First-principles data

Task: estimate the RPBE at r²SCAN's lattice result for N on C's site in C (Fd-3m) (charge 0, C3v symmetry, atom: the defect's N, with 3 C as neighbours).
Answer: ω<sub>E</sub> (stiffest axis, all other atoms clamped) 939 1/cm

Task: estimate the DD-PBE0 on HSE06 geometries result for P on Si's site next to interstitial H in alpha-quartz SiO2 (P3221) (charge -1, spin 1/2, about C1 symmetry, nucleus: O with 1 Si at 1.59 Å and 1 P at 1.73 Å, 1.73 Å from the atom with the most spin) (remark: this charge is never the stable one).
Answer: ¹⁷O isotropic hyperfine coupling constant -37.8 MHz, oxygen-17 anisotropic hyperfine constant b, defined by A∥ = a + 2b -14.9 MHz, ¹⁷O C<sub>Q</sub> -5.55 MHz and ∫(ρ↑ − ρ↓) dV over the atom's Voronoi cell 0.091 electrons

Task: estimate the r²SCAN ΔSCF result for an In atom (neighbours O at 2.06, 2.15, 2.20 and 2.23 Å; H at 1.93 Å; nearest metal Zn at 2.95 Å; 1.87 Å from the defect) at an O vacancy holding two H (charge +2; as one H on metal and a hydroxyl; the missing O was bonded to 3 In and 1 Zn; nearest metals In at 1.9 Å, In at 2.3 Å, Zn at 2.6 Å, In at 2.8 Å and In at 3.4 Å) in amorphous indium gallium zinc oxide with an atomic ratio of In:Ga:Zn = 10:1:1 (remark: not checked against measurements; a learned potential made the glass; without the cell's charged background, about 0.2 eV higher per unit of positive charge).
Answer: ΔE<sub>B</sub>(In 3d) with respect to the pristine-film In average 0.19 eV

Task: estimate the B2GP-PLYP-D3(BJ)//ωB97X-D3(BJ) result for dissociative electron attachment to gas-phase VOF<sub>2</sub> yielding F⁻ and VOF (remark: not checked against measurements).
Answer: thermodynamic energy threshold E<sub>thr</sub> at 0 K 2.38 eV

Q: What does ωB97M-V//PBE0-D3(BJ) give for the gas-phase reaction AlMe(OMe)2 → Al(OMe)2 + Me (remark: not checked against measurements)?
A: The BDE at 298 K is 366.1 kJ mol⁻¹, the ΔG (298 K, 1 bar) is 322 kJ mol⁻¹, the ΔG (500 K, 1 bar) is 290 kJ mol⁻¹ and the ΔG (700 K, 1 bar) is 259 kJ mol⁻¹.

Q: What does B2GP-PLYP-D3(BJ)//ωB97X-D3(BJ) give for OH⁻ formation from RuCl3(OH) by gas-phase DEA with loss of neutral RuCl3 (remark: not checked against measurements)?
A: The thermodynamic energy threshold E<sub>thr</sub> at 0 K is 1.03 eV.

Q: What does r²SCAN+rVV10 give for the reaction SiHCl3(g) → SiCl3* + H* (dissociative adsorption) at the two atoms of one dimer (bare Ge and bare Ge) on unpassivated, adsorbate-free Si(001) surface, 2×1 (slab model with a 2.36 nm² lateral cell)?
A: The ZPE shift of the forward reaction barrier, from the adsorbed state is -0.05 eV, the ZPE correction to the apparent activation barrier, measured from the separated reactants is -0.04 eV, the change in the pre-reaction adsorption energy on including ZPE is 0.01 eV and the zero-point energy correction to the reaction energy from the separated reactants to the product is 0.00 eV.

Task: estimate the hybrid DFT (HSE06) result for the Al<sub>Si</sub>-Va<sub>C</sub> associate in 4H-silicon carbide (P6<sub>3</sub>mc) (4H polytype, charge -2, spin 1/2, on the hexagonal site of Si and the quasi-cubic site of C, about Cs symmetry, nucleus: C with 4 Si at 1.89 to 1.90 Å, 4.82 Å from the atom with the most spin, mean of 2 alike).
Answer: ¹³C Fermi contact term a 2.77 MHz, dipolar part of the ¹³C hyperfine interaction, (A∥ − A<sub>iso</sub>)/2 0.29 MHz, ∫(ρ↑ − ρ↓) dV over the atom's Voronoi cell 0.003 electrons and PAW-sphere p spin population of the atom 0.002 electrons

Q: What does RPBE//r²SCAN+rVV10 give for a neutral In atom on Si's site in clean Si(001)-2×1, with its top layer of Ge (2.36 nm² cell) (remark: r2SCAN+rVV10 missed its lab check; includes a rearrangement of the surface; may include the trapping of the dopant's carrier)?
A: The layer-9-to-layer-4 segregation energy, beneath-dimer-row position, negative values favour segregation is -0.31 eV.

Task: estimate the DFT (r2SCAN) result for W (Im-3m) (under a constant hydrostatic pressure of 4 GPa, in tension along [111], other stresses relaxed, stress and strain counted from the hydrostatic state).
Answer: min. W-W distance at max. stress (neighbors defined at zero strain) 2.68 Å and maximum W-W distance at maximum stress among pairs that are neighbors at zero strain 3.41 Å

Task: estimate the r²SCAN + a Boltzmann size-effect model result for Heusler Pd2ScAl (Fm-3m) ((111) top surface, current in that plane and perpendicular to [10-1], single crystal with fully diffuse surfaces) (remark: not checked against measurements; its bulk resistivity comes from a calculation that missed its lab check; the lattice has imaginary phonons at 295 K in one or more functionals).
Answer: resistivity at 295 K for a film thickness of 5 nm 35.7 micro-ohm cm, resistivity at 295 K for a film thickness of 10 nm 27.8 micro-ohm cm and resistivity at 295 K for a film thickness of 20 nm 24.1 micro-ohm cm

Q: What does rev-vdW-DF2 give for a vacancy of Mo in free-standing monolayer MoS2 (2H) under 4% biaxial tension (remark: not checked against measurements)?
A: The E^f[D^0] with bcc Mo as the Mo reservoir is 6.44 eV, the E<sub>form</sub> of the neutral defect, Mo-rich is 6.44 eV and the E<sub>form</sub> of the neutral defect, S-rich is 3.90 eV.

Q: What does RPBE//rev-vdW-DF2 give for adsorbed CHNH on Si-terminated NiSi<sub>2</sub>(111) (remark: the same calculation in rev-vdW-DF2 missed its lab check)?
A: The ΔE<sub>form</sub> with CH<sub>4</sub>, NH<sub>3</sub> and H<sub>2</sub> gases as the energy reference is 2.39 eV.

Q: What does rev-vdW-DF2 on r²SCAN+rVV10 geometries give for Al adatom on free-standing single-layer 1H-MoS<sub>2</sub> under 6% biaxial tensile strain, with one S vacancy in the top face and one in the bottom face as close as possible (remark: not checked against measurements; leaving the opening costs more)?
A: The cross-layer diffusion barrier starting at the landing site is 1.06 eV and the through-sheet diffusion barrier from the deepest site is 1.15 eV.

Task: estimate the DFT (r2SCAN) result for Si-doped InAs (F-43m, 6.6×10²⁰ cm⁻³, 3.7% of In sites substituted) (neutral dopants in a periodic supercell, lattice constants fixed at the undoped r2SCAN+rVV10 values, without SOC) (remark: not checked against measurements; the sampled k-points may miss some valleys).
Answer: E<sub>F</sub> relative to the CB edge (undoped host, equal number of excess electrons, jellium countercharge) 1.343 eV

Q: What does DFT-PBEsol give for diffusion of the Si vacancy along the (103)[010] symmetric tilt grain boundary in C11b MoSi2 (remark: not checked against measurements)?
A: The defect segregation energy, E<sub>seg</sub>, from the MoSi<sub>2</sub> bulk to the boundary (negative for attraction) is -1.86 eV.

Task: estimate the DFT (r2SCAN) result for an O atom (bonded to 1 In, 1 Ga and 1 Zn; 2.52 Å from the defect) at interstitial H (charge -1; as H on metal; nearest metals In at 1.8 Å, Zn at 2.0 Å, Zn at 2.5 Å, Ga at 3.2 Å and Zn at 3.2 Å) in InGaZnO<sub>4</sub> quenched into the amorphous state at 270 K ps⁻¹ (remark: not checked against measurements; a learned potential made the glass; usually not the lowest form at this charge; includes a lasting rearrangement of the glass; without the cell's charged background, about 0.2 eV higher per unit of positive charge; with the core hole its sign may differ).
Answer: initial-state ΔBE(O 1s) vs. the O mean in the defect-free film 0.06 eV and initial-state contribution to the O 1s binding energy shift, referenced to the same atom with no defect present 0.07 eV

Task: estimate the HSE06 (partly with r²SCAN force constants) + T-matrix result for an O<sub>Ge</sub> center in α-germanium (neutral, O relaxed off-center) (remark: not checked against measurements; from a small supercell, whose images affect the defect strongly; rough, as an atom is too loosely held to be harmonic; rough, as it relaxed to another structure than r2SCAN's; that move may be an artifact of one k-point; rough, as its distortion may be an artifact of one k-point).
Answer: resonance frequency for phonon scattering 0.84 THz

Q: What does r²SCAN+rVV10//rev-vdW-DF2 give for SiH<sub>2</sub>OC(CH<sub>3</sub>)(CHC(CH<sub>3</sub>)(O))(ads) → SiHOC(CH<sub>3</sub>)(CHC(CH<sub>3</sub>)(O))(ads) + H(ads) on Co(0001) (remark: not checked against measurements)?
A: The reaction energy with each species adsorbed separately is -0.21 eV.

Q: What does PBE0-D3(BJ) give for gaseous SbCl2(OH)?
A: The μ is 1.46 D, the HOMO eigenvalue is -8.61 eV, the calculated ε<sub>LUMO</sub> − ε<sub>HOMO</sub> is 6.91 eV, the zero point energy is 40.7 kJ mol⁻¹, the standard molar entropy at 298 K is 345 J/(mol K) and the harmonic frequency of the mode with the highest IR intensity is 645 1/cm.

Task: estimate the r²SCAN+rVV10 on rescaled rev-vdW-DF2 geometries result for B-substituted RuAl(100) (Al-terminated, one Al → B, site depth 5.8 Å) (remark: the same calculation in rev-vdW-DF2 missed its lab check on pure metals).
Answer: reaction energy of B-for-Al substitution by BH<sub>3</sub> gas, with 3/2 H<sub>2</sub>(g) and solid Al as by-products 1.27 eV

Q: What does rev-vdW-DF2 give for *CH<sub>3</sub>C → *CH<sub>2</sub>C + *H over Pt(111)?
A: The transition-state C–H bond length for the bond being broken is 1.64 Å, the magnitude of the TS imaginary frequency with the slab atoms held fixed is 742 1/cm, the net charge on the adsorbate at the saddle point (Bader partitioning) is 0.00 e and the zero-point energy correction to the forward activation energy is -0.13 eV.

Task: estimate the RPBE//r²SCAN+rVV10 result for the reaction Al* + 3 F* + HBr(g) → Al vacancy + AlF2Br(g) + HF(g) at a top Al atom (originally bonded to 5 F) on amorphous form of AlF<sub>3</sub> (periodic surface cell, 1.39 nm² in area) (remark: r2SCAN+rVV10 missed its lab check on which materials etch; one site of one small amorphous model).
Answer: ΔE<sub>rxn</sub> per atom removed (overall reaction) 2.62 eV

Q: What does collision-limit rate theory on CCSD(T)//ωB97X-D3(BJ) give for the vapor-phase ligand metathesis of MoBr4 with AlCl3 giving MoBr3Cl and AlBrCl2 (remark: not checked against measurements; no saddle was found, and the real rate may be far lower)?
A: The log10 of an upper bound on the high-pressure-limit rate coefficient in cm³ molecule⁻¹ s⁻¹ at 100 °C is -10.2, the log10 of an upper bound on the high-pressure-limit rate coefficient in cm³ molecule⁻¹ s⁻¹ at 200 °C is -9.9, the log10 of an upper bound on the high-pressure-limit rate coefficient in cm³ molecule⁻¹ s⁻¹ at 300 °C is -9.8 and the log10 of an upper bound on the high-pressure-limit rate coefficient in cm³ molecule⁻¹ s⁻¹ at 400 °C is -9.7.